Computed values

We ran r2SCAN on Y2MgCu2 (space group Cmmm) and found that its hyperbolic bandwidth is 0.00 eV and its interband ε2 averaged over 800–2500 nm is 40.
We ran r2SCAN on Sr2Au2In (space group C2/c) and found that its bulk modulus B is 47 GPa.
We ran r2SCAN on Sr5Ge3 (space group I4/mcm) and found that its reflectivity at 450 nm is 51 %, its reflectivity at 550 nm is 47 %, its reflectivity at 633 nm is 41 % and its reflectivity at 650 nm is 39 %.
We ran r2SCAN on Rh6PtGa (space group C2/m) and found that its Im ε_inter at ħω = 3 eV is 15 and its Im ε_inter at ħω = 5 eV is 5.3.